| Compound | Symmetry | Functional | Remark | Bulk modulus B_0 [GPa] |
|---|---|---|---|---|
| Pt6InSi | P4/mmm | DFT (PBEsol) | - | 244 |
| CuSn₂Ti₆ | P-62m | DFT (PBEsol) | - | 125 |
| MoAu3 | R-3m | EAM (force field) | - | 151 |
| AlNbPtRu | I-4m2 | SevenNet-l3i5 (machine-learned potential) | - | 209 |
| Cd₄Hg₂SSe₄Te | Cm | Stillinger-Weber (force field) | - | 52 |
| BiF₆Rb₃ | R3 | vdW-DF-cx | - | 31 |
| CdS₃Sn | R-3 | DFT-LDA | - | 73 |
| Nb2Pt | I4/mcm | PET-OMat-S (machine-learned potential) | - | 206 |
| Cu2ZnGeSeSTe2 | Cm | MACE-MPA-0 (machine-learned potential) | - | 51 |
| NaRhSe₂ | R-3m | DFT (PBEsol) | - | 58 |
| O₄SiTi | F-43m | DFT (PBEsol) | - | 116 |
| Zn5SeS3Te | Cm | DFT (r2SCAN) | - | 68 |
| Cu₂MgSe₂ | P-3m1 | GAM | - | 51 |
| GeLi₂Se₂Te | Imm2 | DFT (PBEsol) | - | 28 |
| Mg2Zr3O8 | C2/m | DFT (PBEsol) | - | 123 |
| Al₂In₅Sb₇ | I-4m2 | PET-OMat-S (machine-learned potential) | - | 40 |
| ClLi₂O₆Sc | R-3 | MACE-MPA-0 (machine-learned potential) | - | 114 |
| W2RuAg | Cmmm | PET-OMAD-S (machine-learned potential) | - | 273 |
| CrO₂Sb₂Te₃ | I4/mmm | DFT (PBEsol) | - | 72 |
| Ca4SnTe5 | I4/mmm | MACE-MPA-0 (machine-learned potential) | - | 36 |
| Al₅As₆In | C222 | DFT (PBEsol) | - | 69 |
| InAl3N2P2 | P3m1 | MACE-MPA-0 (machine-learned potential) | - | 99 |
| FeMnNi | Imm2 | DFT (PBEsol) | doubtful | 191 |
| F₆MgPb | Fm-3m | PET-MAD-S 1.6 (machine-learned potential) | - | 79 |
| In₃N₇Sc₄ | R-3m | PET-OMat-S (machine-learned potential) | - | 179 |
| CaLaAgSe3 | P21/m | PET-OMat-S (machine-learned potential) | - | 46 |
| BaRh₂Si | R-3m | hybrid DFT (HSE06) | - | 77 |
| Al₂CaLaSi₂ | P-3m1 | PET-OMAD-S (machine-learned potential) | - | 62 |
| Ca4Cu4As2BiSb | Imm2 | DFT (PBEsol) | - | 61 |
| MgN₄Y₂Zr | I-42m | hybrid DFT (HSE06) | - | 121 |
| O₇Sb₂Sc₂Sr | R32 | DFT (PBEsol) | - | 41 |
| NiPtW | P4/nmm | DFT (PBEsol) | - | 267 |